{"compound": "Sr3Pd3GaSn2", "space_group": "Amm2", "method": "mBEEF", "remark": "doubtful: it includes the strain energy of another functional's geometry", "ΔE_mix vs. P-62m SrPdGa and P-62m SrPdSn [meV per atom]": 1.285}
{"compound": "Sr3Pd3Ga2Sn", "space_group": "Amm2", "method": "mBEEF", "remark": "doubtful: it includes the strain energy of another functional's geometry", "ΔE_mix vs. P-62m SrPdGa and P-62m SrPdSn [meV per atom]": -4.012}